Calculated properties

[r2SCAN+rVV10] BeTe₂Zn in I-42d, temperature: 300: lattice thermal conductivity κL in the c direction at 300 K from the phonon BTE with the r2SCAN functional = 15.91 W/m·K
[r2SCAN] Tl3NbS4 in I-43m: formation energy = -0.80 eV per atom
[r2SCAN] Rh₃Th₇ in P6₃mc: net magnetic moment μ = 0.00 Bohr magnetons per atom
[r2SCAN] AgCdGaS₃ in Cm: lattice thermal conductivity κa at 300 K from r2SCAN BTE calculations = 1.24 W/m·K, lattice thermal conductivity along the b axis at 300 K (BTE, r2SCAN) = 1.96 W/m·K, lattice thermal conductivity κL in the c direction at 300 K from the phonon BTE with the r2SCAN functional = 1.33 W/m·K, phonon mean free path at 50% cumulative lattice thermal conductivity at 300 K (BTE, r2SCAN) = 26.1 nm, r2SCAN-BTE orientationally averaged lattice thermal conductivity at 300 K in the isotopically pure limit = 1.54 W/m·K, τ_4ph⁻¹/τ_tot⁻¹ for heat-carrying modes (r2SCAN-BTE, T = 300 K) = 30.0 %